Computed values

DFT (r2SCAN) gives monoclinic Nb8Si (space group C2/m) a net spin moment of 0.00 μB per atom. DFT (r2SCAN) gives cubic PtSrH3 (space group Pm-3m) a net spin moment of 0.00 μB per atom. DFT (r2SCAN) predicts that tetragonal Zn2V5Nb (space group P-4m2) (remark: the magnetic order is undecided) has a net spin moment of 0.00 μB per atom. r2SCAN+rVV10 gives Y2Mg3As2N2 (space group R-3m) a net spin moment of 0.00 μB per atom. r2SCAN+rVV10 gives monoclinic Au5SbS4 (space group Cc) a net spin moment of 0.00 μB per atom. DFT (r2SCAN) predicts that trigonal TcAg2Br6 (space group P-31m) has a net spin moment of 0.00 μB per atom. DFT (r2SCAN) predicts that monoclinic Ti3Y2B2 (space group Cm) has a net spin moment of 0.14 μB per atom. r2SCAN+rVV10 predicts that Th2IrTe (space group P63/mmc) has a net spin moment of 0.00 μB per atom. r2SCAN+rVV10 gives orthorhombic GaMnMg2LaP4 (space group Pnma) a net spin moment of 0.00 μB per atom. r2SCAN+rVV10 gives monoclinic Mo2SnO5 (space group C2/c) a net spin moment of 0.00 μB per atom. DFT (r2SCAN) predicts that tetragonal Rh2Fe4YLa2Si6 (space group I4/mmm) has a net spin moment of 0.00 μB per atom. DFT (r2SCAN) gives orthorhombic SnLa2BaTe2 (space group Cmcm) a net spin moment of 0.00 μB per atom. r2SCAN+rVV10 predicts that monoclinic La2WO7 (space group C2/c) has a net spin moment of 0.00 μB per atom. hybrid DFT (HSE06) predicts that orthorhombic W8Cu10O29 (space group Fmm2) has a net spin moment of 0.00 μB per atom. DFT (r2SCAN) gives Ta2NbCo9 (space group R-3m) a net spin moment of 0.47 μB per atom. HSEsol predicts that orthorhombic NbRbCs2Se4 (space group Pnma) has a net spin moment of 0.00 μB per atom. r2SCAN+U+rVV10 gives monoclinic Fe3BiO6 (space group P2_1/c) a net spin moment of 0.00 μB per atom. r2SCAN+rVV10 predicts that hexagonal CoMn3Sb5 (space group P6_3/mmc) has a net spin moment of 1.34 μB per atom. DFT (r2SCAN) gives hexagonal AlCaSi4N7 (space group P6_3mc) a net spin moment of 0.00 μB per atom. DFT (r2SCAN) predicts that trigonal Be2CaP2 (space group P-3m1) has a net spin moment of 0.00 μB per atom. r2SCAN+rVV10 predicts that monoclinic Zn2S3 (space group P2_1) has a net spin moment of 0.00 μB per atom. DFT (r2SCAN) predicts that orthorhombic CuCo2Ti8C8 (space group Cmme) has a net spin moment of 0.00 μB per atom. DFT (r2SCAN) predicts that tetragonal Al2AgCr (space group P4/mmm) has a net spin moment of 0.00 μB per atom. r2SCAN+rVV10 gives orthorhombic SrGePN3 (space group Cmc2_1) a net spin moment of 0.00 μB per atom.